- tetragonal Pd$_4$Zr$_3$P$_2$As$_2$ (I$\bar{4}$2m): PBEsol mean atomic volume 19.2 Å^3/atom
- hexagonal Al$_3$AsSb$_2$ (P6$_3$mc): PET-MAD-S 1.6 (machine-learned potential) mean atomic volume 27.3 Å^3/atom
- orthorhombic Ir$_2$WV (Imma): PBEsol mean atomic volume 14.2 Å^3/atom
- orthorhombic Al$_3$CuPt$_4$ (Fmmm): PET-OMAD-S (machine-learned potential) mean atomic volume 13.9 Å^3/atom
- orthorhombic ordered Si$_{0.75}$Ge$_{0.25}$O$_2$ (P2$_1$2$_1$2): PBEsol mean atomic volume 14.8 Å^3/atom
- Ba4N2HBr (R-3m): HSE06 mean atomic volume 26.6 Å^3/atom
- MgCoAs (Pnma): PBEsol mean atomic volume 14.3 Å^3/atom
- monoclinic NiPd$_3$Si$_3$Ge (Pm): PBEsol mean atomic volume 14.2 Å^3/atom
- CaIrSn (P4/nmm): MACE-MPA-0 (machine-learned potential) mean atomic volume 23.7 Å^3/atom
- orthorhombic Al$_5$Co$_4$Ru (Cmmm): PBEsol mean atomic volume 11.7 Å^3/atom
- tetragonal PdIr$_4$Sc$_5$ (P4/mmm): PBEsol mean atomic volume 16.5 Å^3/atom
- monoclinic BaAs$_2$F$_8$ (C2/m): rev-vdW-DF2 mean atomic volume 14.9 Å^3/atom
- monoclinic ordered FeSi$_{1.25}$Ge$_{0.75}$ (C2): r2SCAN mean atomic volume 15.2 Å^3/atom
- orthorhombic ZrAg$_3$NaSe$_2$S$_2$ (Cmm2): PBEsol mean atomic volume 25.4 Å^3/atom
- orthorhombic AlCrSe$_3$ (Cmc2$_1$): rev-vdW-DF2 mean atomic volume 22.3 Å^3/atom
- monoclinic Sn$_2$GeZnO$_4$ (Pm): SCAN+rVV10 mean atomic volume 16.8 Å^3/atom